optB88-vdW//rev-vdW-DF2 predicts that an adlayer of CN on Rh(111) (1.01 nm² cell) has a mean formation energy per adsorbate (9.9 per nm², against CH4(g), NH3(g) and H2(g)) of 2.78 eV, a mean formation energy per adsorbate (10.9 per nm², against CH4(g), NH3(g) and H2(g)) of 2.91 eV, a mean formation energy per adsorbate (12.9 per nm², against CH4(g), NH3(g) and H2(g)) of 3.17 eV and a mean formation energy per adsorbate (15.9 per nm², against CH4(g), NH3(g) and H2(g)) of 3.63 eV.
r²SCAN+rVV10//rev-vdW-DF2 predicts that the CH₂NH adsorbate on the Si termination of hexagonal MoSi₂(101̄1) (remark: the same calculation in rev-vdW-DF2 missed its lab check) has an adsorption energy (negative if bound) of -2.38 eV and a formation energy (against CH4(g), NH3(g) and H2(g)) of 0.31 eV.
r²SCAN gives the C-C pair (interstitial C) in Ru (P63/mmc) (96-site supercell, 3.51 Å apart, sharing 1 host neighbour, each C beside 6 Ru) a change in the relaxation volume on pairing of 0.2 Å³, a largest displacement of a host atom of 0.13 Å, a Bader charge of C of -0.84 e and a shortest C-Ru distance of 1.98 Å.
PBE0-D3(BJ) predicts that the gas-phase reaction BiH2(NEt2) → BiH3 + EtN=CHMe (remark: not checked against measurements) has an activation enthalpy at 298 K (one step) of 235.4 kJ/mol and an activation entropy at 298 K and 1 bar (one step) of -1 J/(mol K).
transition-state theory on r²SCAN+rVV10 gives a single Ni adatom at a close-packed step of Mo(110) (remark: this method missed its lab check on barriers; the slab's magnetism may be an artefact) a rate per path of descending the step by a hop (25 °C) of 0.0082 s⁻¹, a rate per path of descending the step by a hop (100 °C) of 6.3 s⁻¹, a rate per path of descending the step by a hop (250 °C) of 12000 s⁻¹ and a rate per path of descending the step by a hop (400 °C) of 810000 s⁻¹.
PBEsol gives SnS-structured monolayer SnTe (at +4% biaxial strain, relaxed from a polar start) (remark: not checked against measurements) a lattice constant along the armchair axis of 4.652 Å, a lattice constant along the zigzag axis of 4.652 Å, a thickness between its outer atomic planes of 3.03 Å, a polar displacement of the metals along the armchair axis of 0.260 Å, an in-plane 2D polarization of 215 pC/m and an effective charge of a metal atom over its polar displacement of 5.6 e.
PBEsol ΔSCF on r²SCAN+rVV10 geometries gives a Mo atom (in ClMoO2; bonded to 2 O and Cl, and to 2 O of the surface) of the adsorbed product of the step MoO2Cl2 → MoO2Cl* + Cl* on clean β-Ga₂O₃(010) surface (coverage 0.73 per nm²) (remark: its lab check passed, but had no case like this; the surface is metastable, as it has a lower form; its calibration, in a metal, may not carry over; the product may have lower forms; less sure, as electrons probably drifted into a level that the hole pulls down; functionals disagree widely; less sure for a transition metal in a compound) a core-level Mo 3d5/2 binding energy (from the vacuum level of the adsorbate-free surface, calibrated to one measured line) of 237.93 eV.
HSE06 (relaxed in HSE06) + transition-state theory with r²SCAN prefactors gives interstitial H in amorphous In-Ga oxide (In:Ga = 2:1) (180-atom sample no. 6) (remark: a learned potential made the glass; the activation energy is too high, to judge by measurements) a log10 of the defect's diffusivity in cm²/s (charge +1, at 100 °C) of -20.1, a log10 of the defect's diffusivity in cm²/s (charge +1, at 200 °C) of -16.1, a log10 of the defect's diffusivity in cm²/s (charge +1, at 300 °C) of -13.5 and a log10 of the defect's diffusivity in cm²/s (charge +1, at 400 °C) of -11.6.
optB86b-vdW on r²SCAN geometries gives solute Ru atoms in zirconium carbide (ZrC) (Fm3̄m) (rich limits set by the pure elements or spontaneous vacancies, ignoring other compounds) (remark: not checked against measurements) an equilibrium activation energy of diffusion as an interstitial, from its most stable site (Zr-rich) of 4.98 eV and an equilibrium activation energy of diffusion as an interstitial, from its most stable site (C-rich) of 6.16 eV.
rev-vdW-DF2 predicts that the surface reaction SiF₂I* → SiF₂* + I* on the Si-terminated IrSi(011) surface (axes b < a < c) (remark: not checked against measurements) has a reaction energy (each species adsorbed separately) of -0.55 eV.
CCSD(T)//ωB97X-D3(BJ) gives gaseous GeH3I (name: iodogermane) a vertical ionization energy of 9.55 eV.
HSE06-D3(BJ)//r²SCAN+rVV10 predicts that H2 adsorbed on a full inhibitor layer of hexamethyldisilazane (bound by SiMe3(NHSiMe3) + H* → SiC3H9* + SiC3H11N; 2.7 per nm²) on amorphous Al₂O₃ with 7.2 OH per 100 Å² of surface (1.11 nm² cell) (remark: r2SCAN+rVV10 missed its lab check on layers' densities and losses; one patch of a glass that a learned potential made; the slab has a lower form) has a molecular adsorption energy (negative if bound) of -0.07 eV.
RPBE//rev-vdW-DF2 predicts that Ni(CH₂CHCH₂)(CH₂CHCH)(ads) → Ni(CH₂CHCH₂)(ads) + CH₂CHCH(ads) on mixed-terminated (Al/Ni) NiAl(110) (remark: this method puts whole depositions too far uphill) has a reaction energy (each species adsorbed separately) of 0.22 eV.
r²SCAN-D4//ωB97X-D3(BJ) gives the gas-phase dissociative ionization e⁻ + GaMeBr → GaMe + Br⁺ + 2 e⁻ (remark: not checked against measurements) a thermochemical threshold energy at 0 K of 14.46 eV.
PBEsol gives migration of oxygen in the plane of the coincidence interface between Rh(111) and the Ti-terminated (111) face of TiN (matched at 16:13 surface cells, rotated by 13.9°, TiN strained by -0.4% and -0.4%) (remark: the same calculation in r2SCAN missed its lab check; an idealized interface) a segregation energy from its most stable site in bulk Rh (negative if bound) of -2.91 eV.
HSE06-D3(BJ)//r²SCAN+rVV10 with a ωB97M-V cluster correction predicts that the reaction Al(CH3)3(g) → Al(CH3)2* + CH3* (dissociative adsorption) at the two atoms of one dimer (bare Si and bare Si) on otherwise Cl-passivated Si(001)-(2 × 1) surface (2.36 nm² cell) (remark: not checked against measurements) has a reaction energy (from the separated reactants to the product) of -2.94 eV.
HSE06 + one-dimensional multiphonon theory gives the H-F pair (Hᵢ–Fᵢ) in baddeleyite-type hafnium oxide (net spin 1 μB at charge -1 and 0 μB at charge -2, in a metastable form at charge -1) (remark: one charge is never the lowest (negative U); the pair isn't bound at some charges; depends on where the coupling is taken; such values missed their lab check badly, and real capture can be far faster) a direct multiphonon capture cross-section at 300 K (electron capture at charge -1) of 1.1e-19 cm², a direct multiphonon capture cross-section at 150 K (electron capture at charge -1) of 1.2e-20 cm², a direct multiphonon capture cross-section at 450 K (electron capture at charge -1) of 3.2e-19 cm², a direct multiphonon capture coefficient at 300 K (electron capture at charge -1) of 9.9e-13 cm³/s and an activation energy of the capture cross-section near 300 K (electron capture at charge -1) of 0.08 eV.
ωB97M-V/SMD//B3LYP-D4 with no outer waters predicts that the aqueous conversion of [MoOF(OH)3]⁻ (distorted square pyramidal, doublet) to [MoOF(OH)3(H2O)]⁻ (octahedral, doublet) (balanced by liquid water) (remark: not checked against measurements) has a standard Gibbs energy change at 25 °C of 15.4 kJ/mol.
r²SCAN predicts that an O atom (bonded to 1 In and 2 Ga; 2.89 Å from the defect) at an O vacancy holding two H (charge 0; as two H on metals; the missing O was bonded to 1 In, 1 Ga and 1 Zn; nearest metals Ga at 1.7 Å, Zn at 1.8 Å, In at 2.7 Å, Zn at 2.8 Å and In at 3.5 Å) in amorphous InGaZnO4 of low density (5.24 g/cm³) (remark: not checked against measurements; a learned potential made the glass; with the core hole its sign may differ) has an initial-state O 1s binding-energy shift (relative to its element's mean in the defect-free film) of 0.05 eV and an initial-state O 1s binding-energy shift (relative to the same atom without the defect) of -0.03 eV.
PBE0-D3(BJ)/SMD//B3LYP-D4 predicts that Ti(OH)₂F–OTi(OH)₃ + H2O (aqueous Ti–O cleavage, TiO₂ cluster model) (3 further explicit waters, in pure water, hydrolysis) (remark: this method missed its lab check; the change with temperature is unreliable; the metal has fewer neighbors than in many solids, so may react far more easily than its film; the metal may hold too few waters; ωB97M-V's barriers on metals are below measured ones; forms with a further bridge, which can be much lower, were left out) has a log10 of the Eyring rate per bond in s⁻¹ (80 °C, in pure water) of 5.9 and a log10 of the Eyring rate per bond in s⁻¹ (160 °C, in pure water) of 5.4.
harmonic transition-state theory on RPBE//rev-vdW-DF2 gives the reaction Zn(C2H5)* → Zn* + C2H5* on Ir(111) (remark: no saddle, as the path falls straight to the products) a log10 of the forward rate constant in s⁻¹ (200 °C) of 4.3, a log10 of the forward rate constant in s⁻¹ (300 °C) of 5.4, a log10 of the forward rate constant in s⁻¹ (400 °C) of 6.2 and a log10 of the backward rate constant in s⁻¹ (300 °C, per site at unit coverages) of 8.5.
r²SCAN+rVV10//rev-vdW-DF2 predicts that the reaction Ni(Me-amd)2(g) + 2 SiH3N(CH3)2(g) → NiSi2(s) + 2 HMe-amd(g) + 2 CH3NCH2(g) + 3 H2(g) (HMe-amd: N,N'-dimethylacetamidine, Me-amd: N,N'-dimethylacetamidinate) (remark: this method missed its lab check, putting depositions too far uphill) has an electronic reaction energy of 0.44 eV, a reaction free energy with each gas at 1 bar (200 °C) of -2.22 eV, a reaction free energy with each gas at 1 bar (300 °C) of -2.72 eV and a reaction free energy with each gas at 1 bar (400 °C) of -3.22 eV.
PBE0-D3(BJ)/SMD//B3LYP-D4 predicts that the aqueous cleavage of the Si-N bond of Si(NH2)2F-NHSiH3 (a cluster model of silicon nitride) by HF (3 further explicit waters, etchant at 1 mol/L, associative path) (remark: this method missed its lab check) has a Gibbs energy of the third intermediate relative to the separated reactants (adduct, 25 °C) of -76.4 kJ/mol, a Gibbs energy of the fourth intermediate relative to the separated reactants (adduct, 25 °C) of -35.6 kJ/mol, a Gibbs energy of the fifth transition state relative to the separated reactants (H transfer, 25 °C) of -31.7 kJ/mol, a Gibbs energy of the fifth intermediate relative to the separated reactants (adduct, 25 °C) of -42.1 kJ/mol, a Gibbs energy of the sixth transition state relative to the separated reactants (Si-N breaks, 25 °C) of -24.7 kJ/mol and a Gibbs energy of the product complex relative to the separated reactants (25 °C) of -100.0 kJ/mol.
PBEsol ΔSCF on r²SCAN+rVV10 geometries gives a Si atom (in SiH3; bonded to 3 H, and to 3 Cu of the surface) of the adsorbed product of the step SiH4 → SiH3* + H* on Cu(111) (clean surface) (coverage 1.14 per nm²) (remark: not checked against measurements; the product may have lower forms) a core-level Si 2p3/2 binding-energy shift (relative to Si bonded to 4 H in gaseous SiH4, after adding the adsorbate-free surface's work function) of -2.53 eV.
harmonic transition-state theory on r²SCAN+rVV10//rev-vdW-DF2 predicts that SiBrCl₃* → SiCl₃* + Br* on the Si-terminated Mo₃Si(110) surface (remark: the same calculation in rev-vdW-DF2 missed its lab check on barriers; DFT didn't follow the whole path) has a log10 of the backward rate constant in s⁻¹ (300 °C, per site at unit coverages) of -0.7 and a log10 of the reaction probability per collision from the gas (300 °C) of -2.1.
transition-state theory on ωB97M-V//PBE0-D3(BJ) predicts that the gas-phase reaction Y(OEt)3 + NH3 → Y(NH2)(OEt)2 + EtOH (remark: not checked against measurements; the saddle lies below the separated products; the reactants first form a complex; the barrier from the reactants' complex may be much higher) has a log10 of the rate per molecule in s⁻¹ under 100 Pa of the co-reactant (200 °C) of -0.8, a log10 of the rate per molecule in s⁻¹ under 100 Pa of the co-reactant (300 °C) of 0.8 and a log10 of the rate per molecule in s⁻¹ under 100 Pa of the co-reactant (400 °C) of 1.9.
ωB97M-V//r²SCAN+rVV10 predicts that an inhibitor layer of acetylacetone (enol) (bound by Hacac + OH* → C5H7O2* + H2O) on SiOCH, modeled as methylated amorphous SiO₂ with 2.8 Si-CH₃ and 1.4 OH per nm² (1.45 nm² cell) (remark: r2SCAN+rVV10 missed its lab check on layers' densities and losses; another form might fill its gaps; one patch of a glass that a learned potential made; the slab may have a lower form; this layer may not form) has a saturation coverage (until sites run out or further molecules gain over 0.8 eV less than the first) of 0.7 molecules per nm².
r²SCAN+rVV10 with HSE06 band edges gives interstitial Zn in rhombohedral indium monoselenide (remark: a lower state may be missing; a charge may not be stable) a zero phonon line (hole capture at charge +1) of 0.85 eV and a relaxation energy (hole capture at charge +1) of 0.50 eV.
harmonic transition-state theory on RPBE//rev-vdW-DF2 gives the reaction Al(acac)Cl* → AlCl* + acac* on Al-terminated θ-CuAl2(001) (acac: acetylacetonate) (remark: the surface itself rearranges; DFT didn't follow the whole path) a log10 of the forward rate constant in s⁻¹ (200 °C) of 4.6, a log10 of the forward rate constant in s⁻¹ (300 °C) of 6.0, a log10 of the forward rate constant in s⁻¹ (400 °C) of 7.0 and a log10 of the backward rate constant in s⁻¹ (300 °C, per site at unit coverages) of 10.7.
HSE06 on r²SCAN+rVV10 geometries predicts that a free-standing (110) film of 3 cation layers cut from zinc blende (F-43m) ZnO (indexed on a 4.5 × 4.5 × 4.5 Å cell, bare) (remark: this method missed its lab check; the k-mesh can miss a band edge) has an ionisation energy (from the bulk band edge, mean of both faces) of 6.71 eV.
PBEsol on r²SCAN geometries gives Ru at an W site in a-W₂N (mean over sites) (remark: not checked against measurements; a learned potential made the glass; sites were chosen for an easy hop of the host's atom) a binding energy to a neighbouring W vacancy (positive if they attract) of 0.01 eV, a barrier to hop into a neighbouring W vacancy of 1.57 eV and an activation energy of the vacancy hop relative to W's own (barrier difference less binding) of -0.03 eV.
RPBE gives non-defect Ga-O bond near the interface of a-InGaZnO₄ covered by a-HfO₂ (1.4 Å into the amorphous InGaZnO4 from interface 1, total charge 0, reaction: among the atoms of Ga-O + H2, a step that breaks Ga-H, Ga-H and O-H and forms Ga-H, Ga-H and O-H) (remark: one path at one site in one model; not checked against measurements) a reaction energy (final less initial state) of -0.44 eV.